GaAs (110) [F-43m]/CaIn2P2 (10-10) [P63/mmc] junction | r2SCAN+rVV10 with HSE06 band edges | valence band discontinuity ΔE_v (positive if higher in GaAs): -1.54 eV | conduction band discontinuity ΔE_c (positive if higher in GaAs): -1.37 eV
P4/nmm LaOBr(001) on Immm Sr2PdO3(001) | r2SCAN+rVV10 | interfacial work of separation: 0.357 J m⁻² | d_min (film–substrate): 3.18 Å | potential step due to the interface dipole: 0.218 eV
TiC on top of BP (110) | r2SCAN with HSE06 band edges (remark: this method failed a lab check: a barrier's change between two contacts on one III–V crystal; this method failed a lab check: a barrier's change between two nitrides or other such compounds on Si or Ge) | n-type Schottky barrier height: 1.03 eV | p-type Schottky barrier height: 0.916 eV
PtTeSe on InSe | r2SCAN+rVV10 with HSE06 band edges | conduction band discontinuity ΔE_c (positive if higher in PtTeSe): -0.399 eV
Ti3Al (0001) [P63/mmc]/Si2N2O (010) [Cmc21] interface | r2SCAN+rVV10 (remark: this method failed a lab check: work of separation) | interfacial work of separation: 3.27 J m⁻²
Mo (110) [Im-3m] on a BeTe (110) [F-43m] substrate | r2SCAN+rVV10 with HSE06 band edges (remark: this method failed a lab check: a barrier's change between two metals on one substrate) | n-type Schottky barrier height: 1.24 eV | p-type Schottky barrier height: 1.15 eV
K2PtS2 (013) [Immm]/GeO2 (10-10) [P3121] junction | r2SCAN+rVV10 with HSE06 band edges | valence band discontinuity ΔE_v (positive if higher in K2PtS2): 3.58 eV | conduction band discontinuity ΔE_c (positive if higher in K2PtS2): 0.549 eV
C (0001) [P63/mmc]/Ba2HfS4 (001) [I4/mmm] interface | r2SCAN+rVV10 (remark: this method failed a lab check: work of separation) | interfacial work of separation: 0.314 J m⁻²